DFT results

Within hybrid DFT (HSE06), the (11-20) surface of CdAlSbS in R3m (4.3 Å film) is found to have a calculated smallest direct gap of 2.989 eV.
The (101) surface of Hf4NiAl in P4/mcc (8.1 Å film) was studied in DFT-PBEsol, where its surface formation energy equals 1.98 J/m^2.
orthorhombic Sr2Cu3O5 in Immm, No. 71 was studied in DFT-PBEsol, where its formation energy equals -1.53 eV/atom.
the trigonal Mg2In7(0001) surface in P-31m, No. 162 (7.3 Å film) was studied in BEEF-vdW (remark: doubtful: the k-mesh, or the interpolation on it, may be too coarse), where its workfunction equals 4.32 eV.
Within r²SCAN+D3(BJ), a two-dimensional crystal of monoclinic ZrPt2Se4Te2 in Cm, No. 8 (2 layers) is found to have a density of states within about 0.2 eV of the Fermi energy of 0.141 states/eV per atom.
Within DFT (r2SCAN), cubic TaMnCoGa in F-43m, No. 216 is found to have a K_0 of 233 GPa.
the orthorhombic TaW2Mo(010) surface in Imm2, No. 44 (4.5 Å film) was studied in vdW-DF3-opt1 (remark: doubtful: it includes the strain energy of another functional's geometry), where its surface formation energy equals 3.24 J/m^2.
Within TASK, the orthorhombic Pd8AgZn2(010) surface in Immm, No. 71 (10.3 Å film) is found to have a density of states within about 0.2 eV of the Fermi energy of 0.917 states/eV per atom.
orthorhombic MgCd2CuO4 in Cmmm, No. 65 was studied in PBEsol+DMFT, where its calculated energy band gap equals 2.25 eV.
The (100) surface of PuPt2Si2 in P4/nmm (4.2 Å film) was studied in DFT (LDA) (remark: not the ground state), where its density of states within about 0.2 eV of the Fermi energy equals 2.552 states/eV per atom and its spin polarization P close to the Fermi level equals 71.60 %.
Neutral Fe_Zn in cubic TiFe4Zn in F-43m, No. 216 (24-atom cell) was studied in DFT (r2SCAN) (remark: doubtful), where its density of states within about 0.4 eV of the Fermi energy equals 0.652 states/eV per atom, its spin polarization P close to the Fermi level equals -39.08 %, its total magnetic moment per cell equals 34.16 μ_B and its largest on-site spin moment equals 3.076 μ_B.
Within DFT (r2SCAN), Zn_Ga in monoclinic La2GaN3 in C2/c, No. 15 (1 in 4) is found to have a total magnetic moment per cell of 1 μ_B and a largest on-site spin moment of 0.262 μ_B.